Calculated properties

Crystal, System, Method, Remark, "ECN of cation layer 1 from each surface, averaged over the two sides", "ECN of cation layer 2 from each surface, averaged over the two sides", "ECN of cation layer 3 from each surface, averaged over the two sides"
"substrate-free ZrO2 film 6 cation layers thick, cut parallel to the (001) plane of the antipolar Pbca crystal", "indexing cell: 10.1 × 5.3 × 5.1 Å, in-plane lattice: relaxed, reference area: as cut, surfaces: bare", r²SCAN+rVV10, not checked against measurements, 5.0, 6.7, 6.8